Calculated properties

V4CoRh5Pt2 (C2/m) / PBEsol (remark: doubtful: it relaxed to a cell whose proportions differ from the given one's by over 8%) / V/N: 13.2 A^3/atom
In2AlAs3 (Cmc2_1) / optB88-vdW (remark: doubtful: it includes the strain energy of another functional's geometry) / enthalpy of formation: -0.32 eV/atom
rutile VO2 (P4_2/mnm) / MGGAC / density of states N(E) averaged over approximately EF ± 0.4 eV: 0.405 states/eV per atom / spin polarization ratio near the Fermi energy: 99.81 % / max. atomic spin moment ms: 1.119 μ_B
Mg5IrPd4 (P4/mmm), Ni at the Ir position, 1/4 substitution / PBEsol / density of states N(E) averaged over approximately EF ± 0.4 eV: 0.307 states/eV per atom
Ti2NbSn (P4/mmm) / r²SCAN+SOC / density of states N(E) averaged over approximately EF ± 0.4 eV: 0.831 states/eV per atom
Sc5Ni2Bi (I4/mcm), neutral vacant Ni site, supercell of 32 atoms / PBEsol+DMFT / largest screened d-shell local moment in the paramagnetic phase: 0.041 μ_B / largest unscreened (instantaneous) d-shell local moment: 1.033 μ_B
Ca3Ag2Zn (101) surface (P4/mmm), 3.4 Å slab / HSE06 (remark: doubtful) / density of states N(E) averaged over approximately EF ± 0.2 eV: 0.682 states/eV per atom
Mg2GaBiO6 (R3), neutral vacant Ga site, supercell of 40 atoms / rMS-RPBEl / total magnetic moment per cell: 3 μ_B / max. atomic spin moment ms: 0.605 μ_B
TiAl3-type Pd3In (I4/mmm), Be substituting for Pd (site 2 of 2), 1 in 24 / TM (remark: doubtful: it includes the strain energy of another functional's geometry) / substitution energy: 0.71 eV
Sr4Mg3 (P6/mmm) / rev-vdW-DF2 / density of states N(E) averaged over approximately EF ± 0.4 eV: 1.121 states/eV per atom
stannite Cu2CdSnS4, Er at the Sn position, 1/4 substitution / r2SCAN (remark: doubtful) / total magnetic moment per cell: 3.126 μ_B / max. atomic spin moment ms: 2.942 μ_B
La5Ag4Cu (P4/mmm), (110) surface, 5.2 Å film / PBEsol / density of states N(E) averaged over approximately EF ± 0.2 eV: 1.575 states/eV per atom
Ti3Ta2C4 (C2/m), (001) surface, 6.5 Å film / SevenNet-l3i5 (machine-learned potential) / specific surface energy: 2.25 J/m^2
RbBeF3 (P212121), (001) surface, 6.3 Å film / r2SCAN / electron affinity (EA): 0.37 eV
Y3RhGa3Sn2 (10-10) surface (P-62m), 12.4 Å slab / r2SCAN / density of states N(E) averaged over approximately EF ± 0.2 eV: 0.439 states/eV per atom
TiMnSe4 (C2/m) / vdW-DF2 (remark: doubtful: it includes the strain energy of another functional's geometry) / enthalpy of formation: -0.73 eV/atom
Ta5Ga2Si (Fmmm), neutral Ga-on-Si antisite, 32-atom cell, from the pure elements / PET-OMAD-S (machine-learned potential) / E_f: 0.92 eV
Ti5Ge3 (Fmmm), neutral Ge vacancy (9-fold site), 32-atom cell, Ti-rich / HSE06 (remark: doubtful: it includes the strain energy of another functional's geometry) / E_f: 1.35 eV
Zr3TaTe8 (R-3m) / rVV10 / lowest optical phonon frequency at Γ (imaginary shown as negative): 49.49 cm⁻¹
PdAl2 (Fm-3m), In substituting for Al, 1 in 32 / r²SCAN+rVV10+SOC (remark: doubtful) / density of states N(E) averaged over approximately EF ± 0.4 eV: 0.329 states/eV per atom
BaCuCoF6 (C2), (100) surface, 8.4 Å film / HISS / net magnetization: 0.44 μB/atom
NbW3S6Se2 (Imm2), Sb at the Se position, 1/4 substitution / r²SCAN+D3(BJ) / cell parameter a: 3.241 Å / unit-cell parameter b: 25.09 Å / unit-cell edge length c: 5.632 Å / mean dopant–neighbour distance over the 3 closest atoms: 2.775 Å / volumetric strain based on volume per atom: 1.014 %
GeSi3 (I-42d), (110) surface, 11.6 Å film, hydrogen-capped / HSEsol+SOC / electron affinity (EA): 3.42 eV
Ag7Al (P4/mmm), neutral vacant Ag site (site 3 of 4), 32-atom simulation cell, Ag-rich chemical potentials / r²SCAN-L (remark: doubtful: it includes the strain energy of another functional's geometry) / E_f: 0.70 eV
MgLaCu (P-62m), (10-10) surface, 6.6 Å film / r2SCAN / specific surface energy: 1.05 J/m^2
IrRhZnSn (110) surface (F-43m), 11.0 Å slab / PBEsol / specific surface energy: 1.34 J/m^2
TiIrGa5 (P4/mmm) / PBEsol+DMFT / largest screened d-shell local moment in the paramagnetic phase: 0.219 μ_B / largest unscreened (instantaneous) d-shell local moment: 1.655 μ_B
hexagonal GaTe (P63/mmc), Zn substituting for Te, 1 in 16 / rVV10 / substitution energy: 1.92 eV
VWSi4 (P4/mmm), Ge at the Si position (next to 5 Si, 1 V and 4 W), 1/16 substitution / PBEsol / substitution energy: 0.67 eV
InGa5Te3Se3 (Cm), 2D slab, 1 layer thick / r²SCAN+D3(BJ) / enthalpy of formation: -0.46 eV/atom
Ti2Pd2GaBi (110) surface (I-42d), 8.6 Å slab / PBEsol / electron work function: 4.12 eV
Co3Si (001) surface (Cmcm), 3.6 Å slab / PBEsol+DMFT / computed electronic band gap: 0.00 eV; vs experiment: bulk Co3Si (phase not stated): band gap 0 eV (metallic, no gap)